[hybrid DFT (HSE06)] V4CrMo3 in Fmmm: volume per atom = 14 Å³ per atom